Relaxed structures from a DFT study of S on N's site at the threading edge (a-type) dislocation in AlN (P63mc)

They can include metastable forms and reference structures, such as a clean host or a free molecule. Learned potentials proposed many of the starting structures, and made any amorphous part.

The defect in the perfect supercell (Al336N335S, charge -1), relaxed in r2SCAN:
672
Lattice="17.088 -18.8346 0 20.1949 18.8346 0 0 0 9.9566" pbc="T T T"
Al 16.825 -16.889 0.093
Al 1.553 -1.201 0.093
Al 3.371 1.947 0.093
N 17.058 -17.023 1.94
N 15.52 -14.333 1.885
N 18.642 -14.34 1.881
N 21.763 -14.332 1.885
N 10.868 -11.656 1.884
N 17.084 -11.65 1.884
N 13.972 -11.648 1.884
N 20.199 -11.65 1.885
N 23.312 -11.647 1.884
N 9.318 -8.969 1.884
N 12.423 -8.963 1.884
N 15.532 -8.962 1.884
N 18.642 -8.962 1.885
N 21.752 -8.962 1.884
N 24.861 -8.962 1.884
N 7.769 -6.282 1.884
N 10.874 -6.277 1.884
N 13.981 -6.275 1.884
N 17.088 -6.274 1.884
N 20.196 -6.274 1.884
N 23.303 -6.274 1.884
N 26.41 -6.275 1.884
N 29.515 -6.279 1.884
N 6.218 -3.595 1.884
N 9.325 -3.589 1.885
N 12.43 -3.587 1.884
N 15.536 -3.586 1.884
N 18.642 -3.585 1.885
N 21.748 -3.586 1.885
N 24.854 -3.586 1.885
N 27.96 -3.587 1.884
N 31.064 -3.59 1.885
N 1.553 -0.932 1.94
N 4.668 -0.901 1.881
N 7.777 -0.897 1.884
N 10.881 -0.896 1.884
N 13.985 -0.896 1.884
N 17.09 -0.896 1.885
N 20.195 -0.897 1.885
N 23.3 -0.897 1.885
N 26.405 -0.897 1.885
N 29.509 -0.898 1.885
N 32.613 -0.898 1.885
N 35.721 -0.902 1.881
N 3.137 1.812 1.94
N 6.237 1.798 1.886
N 9.336 1.797 1.884
N 12.437 1.795 1.884
N 15.539 1.793 1.885
N 18.643 1.793 1.885
N 21.747 1.792 1.885
N 24.851 1.793 1.884
N 27.953 1.794 1.884
N 31.054 1.795 1.884
N 34.154 1.797 1.885
N 7.779 4.491 1.884
N 10.883 4.488 1.884
N 13.986 4.484 1.884
N 17.09 4.482 1.885
N 20.194 4.481 1.885
N 23.299 4.481 1.885
N 26.404 4.483 1.884
N 29.507 4.486 1.884
N 32.611 4.49 1.884
N 9.328 7.18 1.884
N 12.432 7.176 1.884
N 15.536 7.171 1.884
N 18.641 7.169 1.884
N 21.747 7.169 1.884
N 24.853 7.17 1.884
N 27.958 7.173 1.884
N 10.877 9.868 1.884
N 13.982 9.864 1.884
N 17.086 9.857 1.884
N 20.194 9.856 1.884
N 23.301 9.856 1.884
N 26.409 9.858 1.884
N 18.636 12.542 1.884
N 21.748 12.543 1.884
N 24.859 12.543 1.884
N 15.532 12.551 1.884
N 17.082 15.239 1.885
N 20.187 15.226 1.885
N 23.309 15.226 1.886
Al 13.968 -15.239 2.475
Al 17.079 -15.206 2.49
Al 20.205 -15.205 2.49
Al 12.421 -12.55 2.474
Al 15.525 -12.537 2.478
Al 18.642 -12.538 2.472
Al 21.758 -12.536 2.478
Al 10.872 -9.863 2.474
Al 13.977 -9.856 2.474
Al 17.087 -9.855 2.474
Al 20.197 -9.855 2.474
Al 23.307 -9.855 2.474
Al 26.412 -9.861 2.474
Al 9.323 -7.176 2.474
Al 12.427 -7.171 2.474
Al 15.535 -7.169 2.474
Al 18.642 -7.169 2.474
Al 21.75 -7.169 2.474
Al 24.857 -7.17 2.474
Al 27.962 -7.174 2.474
Al 4.672 -4.502 2.478
Al 7.774 -4.489 2.474
Al 10.878 -4.484 2.474
Al 13.983 -4.482 2.474
Al 17.089 -4.481 2.474
Al 20.195 -4.481 2.474
Al 23.301 -4.482 2.474
Al 26.407 -4.483 2.474
Al 29.511 -4.486 2.474
Al 3.137 -1.822 2.489
Al 6.229 -1.802 2.472
Al 9.33 -1.796 2.474
Al 12.433 -1.794 2.474
Al 15.537 -1.793 2.474
Al 18.642 -1.793 2.474
Al 21.748 -1.793 2.474
Al 24.852 -1.793 2.474
Al 27.957 -1.795 2.474
Al 31.06 -1.797 2.474
Al 34.161 -1.803 2.473
Al 1.553 0.897 2.482
Al 4.7 0.885 2.49
Al 7.789 0.896 2.478
Al 10.886 0.897 2.474
Al 13.987 0.897 2.474
Al 17.09 0.896 2.474
Al 20.195 0.896 2.474
Al 23.299 0.896 2.474
Al 26.402 0.896 2.474
Al 29.504 0.896 2.474
Al 32.601 0.895 2.478
Al 35.689 0.884 2.49
Al 6.227 3.596 2.475
Al 9.331 3.59 2.474
Al 12.434 3.588 2.474
Al 15.537 3.586 2.474
Al 18.642 3.585 2.474
Al 21.747 3.585 2.474
Al 24.852 3.586 2.474
Al 27.956 3.587 2.474
Al 31.059 3.589 2.474
Al 7.775 6.286 2.474
Al 10.879 6.281 2.474
Al 13.983 6.277 2.474
Al 17.088 6.275 2.474
Al 20.194 6.274 2.474
Al 23.3 6.274 2.474
Al 26.406 6.276 2.474
Al 29.511 6.279 2.474
Al 12.429 8.969 2.474
Al 15.533 8.964 2.474
Al 18.64 8.962 2.474
Al 21.747 8.961 2.474
Al 24.855 8.963 2.474
Al 27.962 8.966 2.474
Al 17.082 11.649 2.474
Al 20.192 11.649 2.474
Al 23.304 11.649 2.474
Al 13.978 11.656 2.474
Al 26.413 11.65 2.474
Al 15.527 14.344 2.474
Al 18.629 14.332 2.478
Al 21.748 14.334 2.475
Al 20.164 17.012 2.49
N 13.974 -15.243 4.374
N 17.08 -15.217 4.372
N 20.203 -15.216 4.373
N 12.423 -12.551 4.373
N 15.528 -12.541 4.376
N 18.642 -12.544 4.373
N 21.756 -12.54 4.376
N 10.873 -9.864 4.373
N 13.978 -9.857 4.373
N 17.088 -9.857 4.373
N 20.196 -9.857 4.373
N 23.306 -9.856 4.373
N 26.411 -9.862 4.373
N 9.323 -7.176 4.373
N 12.428 -7.171 4.373
N 15.535 -7.17 4.373
N 18.642 -7.169 4.373
N 21.749 -7.169 4.373
N 24.856 -7.17 4.373
N 27.961 -7.174 4.373
N 4.67 -4.498 4.376
N 7.773 -4.488 4.373
N 10.878 -4.484 4.373
N 13.984 -4.482 4.373
N 17.089 -4.481 4.373
N 20.195 -4.481 4.374
N 23.301 -4.482 4.374
N 26.407 -4.483 4.373
N 29.511 -4.486 4.373
N 3.129 -1.815 4.372
N 6.224 -1.799 4.373
N 9.328 -1.795 4.373
N 12.433 -1.794 4.373
N 15.538 -1.793 4.374
N 18.642 -1.793 4.374
N 21.748 -1.793 4.374
N 24.852 -1.793 4.374
N 27.957 -1.794 4.373
N 31.061 -1.797 4.374
N 34.165 -1.8 4.373
N 1.554 0.897 4.413
N 4.69 0.889 4.372
N 7.784 0.896 4.376
N 10.884 0.897 4.373
N 13.987 0.897 4.374
N 17.09 0.896 4.374
N 20.195 0.896 4.374
N 23.299 0.896 4.374
N 26.403 0.896 4.373
N 29.505 0.896 4.373
N 32.606 0.895 4.376
N 35.7 0.889 4.373
N 6.222 3.592 4.374
N 9.329 3.59 4.373
N 12.433 3.588 4.373
N 15.537 3.586 4.374
N 18.642 3.585 4.374
N 21.747 3.585 4.374
N 24.852 3.586 4.374
N 27.957 3.587 4.373
N 31.061 3.588 4.373
N 7.773 6.285 4.373
N 10.878 6.28 4.373
N 13.983 6.277 4.373
N 17.088 6.275 4.373
N 20.194 6.274 4.374
N 23.3 6.274 4.373
N 26.407 6.276 4.373
N 29.512 6.278 4.373
N 12.428 8.969 4.373
N 15.532 8.964 4.373
N 18.64 8.963 4.373
N 21.748 8.962 4.373
N 24.855 8.964 4.373
N 27.963 8.966 4.373
N 13.978 11.657 4.373
N 17.083 11.651 4.373
N 20.192 11.651 4.373
N 23.303 11.651 4.373
N 26.413 11.652 4.373
N 15.528 14.345 4.374
N 18.631 14.336 4.376
N 21.748 14.341 4.374
N 20.173 17.019 4.373
Al 17.044 -17.015 4.909
Al 1.553 -0.948 4.909
Al 3.152 1.82 4.908
Al 15.518 -14.33 4.965
Al 18.641 -14.332 4.967
Al 21.765 -14.33 4.965
Al 10.868 -11.656 4.963
Al 13.973 -11.648 4.964
Al 17.085 -11.648 4.964
Al 20.198 -11.648 4.964
Al 23.311 -11.648 4.964
Al 9.319 -8.969 4.963
Al 12.424 -8.963 4.963
Al 15.533 -8.962 4.963
Al 18.642 -8.961 4.963
Al 21.751 -8.962 4.963
Al 24.86 -8.962 4.963
Al 7.769 -6.282 4.963
Al 10.875 -6.277 4.963
Al 13.981 -6.275 4.963
Al 17.088 -6.274 4.963
Al 20.196 -6.274 4.963
Al 23.303 -6.274 4.963
Al 26.409 -6.276 4.963
Al 29.514 -6.279 4.963
Al 6.221 -3.594 4.964
Al 9.326 -3.589 4.963
Al 12.431 -3.587 4.963
Al 15.536 -3.586 4.963
Al 18.642 -3.586 4.963
Al 21.748 -3.586 4.963
Al 24.854 -3.586 4.963
Al 27.959 -3.588 4.963
Al 31.063 -3.591 4.963
Al 4.675 -0.905 4.967
Al 7.777 -0.899 4.964
Al 10.881 -0.897 4.963
Al 13.985 -0.897 4.963
Al 17.09 -0.897 4.963
Al 20.195 -0.897 4.963
Al 23.3 -0.897 4.963
Al 26.405 -0.897 4.963
Al 29.509 -0.898 4.963
Al 32.612 -0.9 4.964
Al 35.715 -0.905 4.967
Al 6.239 1.799 4.965
Al 9.335 1.796 4.964
Al 12.436 1.794 4.963
Al 15.538 1.793 4.963
Al 18.642 1.793 4.964
Al 21.747 1.793 4.964
Al 24.851 1.793 4.964
Al 27.954 1.793 4.963
Al 31.055 1.795 4.964
Al 34.151 1.798 4.966
Al 7.779 4.492 4.961
Al 10.881 4.487 4.963
Al 13.985 4.484 4.963
Al 17.09 4.482 4.963
Al 20.194 4.481 4.963
Al 23.3 4.482 4.963
Al 26.404 4.483 4.963
Al 29.508 4.486 4.963
Al 32.612 4.49 4.961
Al 9.327 7.18 4.963
Al 12.431 7.176 4.963
Al 15.535 7.172 4.963
Al 18.641 7.17 4.963
Al 21.747 7.17 4.963
Al 24.853 7.171 4.963
Al 27.959 7.173 4.963
Al 10.876 9.868 4.963
Al 13.981 9.864 4.963
Al 17.086 9.858 4.963
Al 20.194 9.857 4.963
Al 23.301 9.857 4.963
Al 26.409 9.859 4.963
Al 18.636 12.543 4.964
Al 21.748 12.543 4.961
Al 24.859 12.543 4.964
Al 15.531 12.551 4.963
Al 17.08 15.239 4.964
Al 20.186 15.223 4.965
Al 23.31 15.223 4.965
N 17.048 -17.018 6.803
N 1.553 -0.943 6.802
N 3.147 1.818 6.802
N 15.521 -14.338 6.863
N 18.641 -14.346 6.866
N 21.762 -14.337 6.863
N 10.868 -11.656 6.862
N 17.087 -11.652 6.864
N 20.197 -11.652 6.864
N 13.973 -11.65 6.862
N 23.311 -11.649 6.863
N 9.318 -8.969 6.862
N 12.424 -8.964 6.862
N 15.533 -8.963 6.862
N 18.642 -8.963 6.862
N 21.751 -8.963 6.862
N 24.86 -8.963 6.862
N 7.768 -6.282 6.862
N 10.874 -6.277 6.862
N 13.981 -6.275 6.862
N 17.088 -6.274 6.863
N 20.196 -6.274 6.863
N 23.303 -6.274 6.863
N 26.41 -6.275 6.863
N 29.515 -6.279 6.863
N 6.218 -3.591 6.864
N 9.324 -3.588 6.862
N 12.43 -3.587 6.863
N 15.536 -3.586 6.863
N 18.642 -3.586 6.863
N 21.748 -3.586 6.863
N 24.854 -3.586 6.863
N 27.96 -3.587 6.863
N 31.065 -3.59 6.862
N 4.664 -0.898 6.866
N 7.774 -0.898 6.864
N 10.88 -0.897 6.862
N 13.985 -0.896 6.863
N 17.09 -0.896 6.863
N 20.195 -0.897 6.863
N 23.3 -0.897 6.863
N 26.405 -0.897 6.863
N 29.51 -0.897 6.862
N 32.616 -0.899 6.864
N 35.726 -0.899 6.866
N 6.231 1.8 6.863
N 9.334 1.797 6.863
N 12.436 1.795 6.862
N 15.539 1.793 6.863
N 18.643 1.793 6.863
N 21.747 1.792 6.863
N 24.851 1.793 6.863
N 27.954 1.794 6.862
N 31.056 1.796 6.863
N 34.158 1.799 6.863
N 7.78 4.492 6.86
N 10.883 4.487 6.862
N 13.986 4.484 6.862
N 17.09 4.482 6.863
N 20.195 4.481 6.863
N 23.299 4.481 6.863
N 26.404 4.483 6.862
N 29.507 4.486 6.862
N 32.61 4.491 6.86
N 9.328 7.18 6.862
N 12.432 7.176 6.863
N 15.536 7.172 6.863
N 18.641 7.169 6.862
N 21.747 7.169 6.863
N 24.853 7.17 6.862
N 27.958 7.173 6.862
N 10.877 9.868 6.862
N 13.982 9.864 6.863
N 17.086 9.858 6.862
N 20.193 9.856 6.862
N 23.301 9.857 6.862
N 26.408 9.859 6.862
N 18.637 12.543 6.862
N 21.748 12.541 6.86
N 24.858 12.544 6.862
N 15.532 12.552 6.862
N 17.083 15.242 6.864
N 20.191 15.229 6.863
N 23.305 15.229 6.863
Al 1.554 0.897 7.056
Al 13.966 -15.238 7.449
Al 17.076 -15.233 7.44
Al 20.206 -15.232 7.439
Al 15.527 -12.541 7.45
Al 21.757 -12.541 7.45
Al 4.669 -4.499 7.45
Al 3.113 -1.811 7.439
Al 4.678 0.9 7.439
Al 7.784 0.897 7.45
Al 32.605 0.896 7.45
Al 35.711 0.9 7.44
Al 6.23 3.597 7.449
Al 18.632 14.335 7.45
Al 21.748 14.332 7.449
Al 20.188 17.024 7.439
Al 12.42 -12.55 7.451
Al 18.642 -12.545 7.454
Al 10.872 -9.863 7.452
Al 13.977 -9.856 7.452
Al 17.087 -9.857 7.452
Al 20.196 -9.856 7.452
Al 23.306 -9.855 7.452
Al 26.412 -9.861 7.452
Al 9.322 -7.176 7.452
Al 12.428 -7.171 7.452
Al 15.535 -7.17 7.452
Al 18.642 -7.169 7.452
Al 21.749 -7.17 7.452
Al 24.857 -7.17 7.452
Al 27.962 -7.174 7.452
Al 7.773 -4.489 7.452
Al 10.878 -4.484 7.452
Al 13.983 -4.482 7.452
Al 17.089 -4.482 7.452
Al 20.195 -4.481 7.452
Al 23.301 -4.482 7.452
Al 26.407 -4.483 7.452
Al 29.512 -4.486 7.452
Al 6.223 -1.798 7.454
Al 9.329 -1.796 7.452
Al 12.433 -1.794 7.452
Al 15.537 -1.793 7.452
Al 18.642 -1.793 7.453
Al 21.748 -1.793 7.453
Al 24.853 -1.794 7.453
Al 27.957 -1.795 7.452
Al 31.061 -1.797 7.452
Al 34.166 -1.8 7.455
Al 10.885 0.897 7.452
Al 13.987 0.897 7.452
Al 17.09 0.896 7.453
Al 20.195 0.896 7.453
Al 23.299 0.896 7.453
Al 26.403 0.896 7.452
Al 29.505 0.896 7.452
Al 9.331 3.591 7.451
Al 12.434 3.588 7.452
Al 15.537 3.586 7.452
Al 18.642 3.585 7.453
Al 21.747 3.585 7.453
Al 24.852 3.586 7.452
Al 27.956 3.587 7.452
Al 31.059 3.59 7.451
Al 7.775 6.286 7.452
Al 10.879 6.281 7.452
Al 13.983 6.277 7.452
Al 17.088 6.275 7.452
Al 20.194 6.274 7.452
Al 23.3 6.274 7.452
Al 26.406 6.276 7.452
Al 29.511 6.279 7.452
Al 12.429 8.969 7.452
Al 15.533 8.964 7.452
Al 18.64 8.962 7.452
Al 21.748 8.962 7.452
Al 24.855 8.963 7.452
Al 27.962 8.966 7.452
Al 20.192 11.648 7.451
Al 23.303 11.649 7.451
Al 13.978 11.657 7.452
Al 17.082 11.65 7.452
Al 26.413 11.651 7.452
Al 15.528 14.345 7.452
N 17.056 -15.192 9.348
N 20.226 -15.191 9.347
N 15.522 -12.527 9.35
N 21.761 -12.527 9.35
N 4.678 -4.51 9.35
N 3.138 -1.848 9.348
S 1.554 0.897 9.318
N 4.724 0.897 9.347
N 7.799 0.895 9.35
N 32.591 0.893 9.35
N 35.666 0.897 9.348
N 18.623 14.324 9.35
N 20.163 16.986 9.347
N 13.96 -15.235 9.35
N 12.42 -12.548 9.351
N 18.642 -12.54 9.354
N 10.872 -9.862 9.351
N 13.977 -9.852 9.351
N 17.087 -9.853 9.351
N 20.197 -9.853 9.351
N 23.307 -9.851 9.351
N 26.412 -9.86 9.351
N 9.324 -7.176 9.351
N 12.428 -7.17 9.351
N 15.535 -7.168 9.351
N 18.642 -7.168 9.352
N 21.75 -7.167 9.352
N 24.857 -7.169 9.351
N 27.961 -7.173 9.352
N 7.776 -4.49 9.351
N 10.879 -4.484 9.351
N 13.984 -4.482 9.351
N 17.09 -4.481 9.352
N 20.195 -4.481 9.352
N 23.301 -4.481 9.352
N 26.406 -4.483 9.352
N 29.511 -4.486 9.352
N 6.228 -1.801 9.353
N 9.332 -1.796 9.351
N 12.434 -1.794 9.352
N 15.538 -1.793 9.352
N 18.643 -1.793 9.352
N 21.747 -1.793 9.352
N 24.852 -1.793 9.352
N 27.955 -1.795 9.352
N 31.058 -1.798 9.351
N 34.162 -1.802 9.354
N 10.889 0.896 9.351
N 13.988 0.896 9.352
N 17.091 0.896 9.352
N 20.195 0.896 9.352
N 23.299 0.896 9.352
N 26.401 0.896 9.352
N 29.5 0.894 9.351
N 6.236 3.601 9.35
N 9.334 3.59 9.352
N 12.435 3.588 9.352
N 15.538 3.586 9.352
N 18.642 3.585 9.352
N 21.747 3.585 9.352
N 24.851 3.585 9.352
N 27.955 3.586 9.351
N 31.056 3.589 9.352
N 7.776 6.289 9.352
N 10.879 6.281 9.351
N 13.983 6.276 9.352
N 17.088 6.274 9.352
N 20.194 6.273 9.352
N 23.3 6.274 9.352
N 26.406 6.275 9.352
N 29.511 6.279 9.351
N 12.428 8.968 9.352
N 15.532 8.963 9.351
N 18.639 8.961 9.351
N 21.747 8.961 9.352
N 24.856 8.961 9.351
N 27.963 8.965 9.351
N 17.079 11.647 9.351
N 20.19 11.646 9.352
N 23.305 11.646 9.351
N 26.417 11.648 9.351
N 13.977 11.656 9.352
N 15.525 14.343 9.351
N 21.748 14.325 9.35
Al 15.496 -14.304 9.942
Al 18.641 -14.329 9.938
Al 21.788 -14.304 9.942
Al 10.866 -11.654 9.941
Al 13.967 -11.64 9.941
Al 17.085 -11.643 9.941
Al 20.199 -11.643 9.941
Al 23.316 -11.639 9.941
Al 9.319 -8.969 9.941
Al 12.423 -8.961 9.941
Al 15.532 -8.96 9.941
Al 18.642 -8.96 9.941
Al 21.752 -8.959 9.941
Al 24.861 -8.96 9.942
Al 7.771 -6.284 9.941
Al 10.875 -6.277 9.941
Al 13.981 -6.274 9.941
Al 17.088 -6.273 9.941
Al 20.196 -6.273 9.941
Al 23.303 -6.273 9.941
Al 26.409 -6.275 9.942
Al 29.514 -6.279 9.941
Al 6.224 -3.597 9.941
Al 9.326 -3.589 9.941
Al 12.431 -3.587 9.941
Al 15.536 -3.586 9.942
Al 18.642 -3.585 9.942
Al 21.748 -3.586 9.942
Al 24.854 -3.586 9.942
Al 27.959 -3.588 9.941
Al 31.063 -3.591 9.941
Al 4.678 -0.907 9.937
Al 7.782 -0.9 9.941
Al 10.883 -0.897 9.941
Al 13.986 -0.897 9.941
Al 17.09 -0.897 9.942
Al 20.195 -0.897 9.942
Al 23.3 -0.897 9.942
Al 26.404 -0.897 9.942
Al 29.506 -0.899 9.941
Al 32.607 -0.902 9.941
Al 35.711 -0.907 9.938
Al 6.272 1.806 9.942
Al 9.345 1.797 9.941
Al 12.438 1.795 9.942
Al 15.539 1.793 9.942
Al 18.643 1.793 9.942
Al 21.747 1.792 9.942
Al 24.85 1.793 9.942
Al 27.952 1.794 9.942
Al 31.045 1.796 9.941
Al 34.117 1.805 9.942
Al 7.789 4.497 9.941
Al 10.885 4.488 9.942
Al 13.986 4.484 9.942
Al 17.09 4.482 9.942
Al 20.195 4.481 9.942
Al 23.299 4.481 9.942
Al 26.403 4.483 9.942
Al 29.505 4.486 9.942
Al 32.601 4.496 9.941
Al 9.329 7.183 9.942
Al 12.432 7.176 9.941
Al 15.535 7.171 9.942
Al 18.641 7.169 9.942
Al 21.747 7.169 9.941
Al 24.854 7.17 9.942
Al 27.958 7.173 9.941
Al 10.877 9.869 9.941
Al 13.981 9.863 9.941
Al 17.085 9.856 9.942
Al 20.192 9.854 9.942
Al 23.303 9.854 9.942
Al 26.41 9.857 9.942
Al 15.529 12.549 9.941
Al 18.632 12.534 9.941
Al 21.748 12.531 9.941
Al 24.864 12.535 9.941
Al 17.076 15.236 9.941
Al 20.175 15.191 9.942
Al 23.321 15.191 9.942
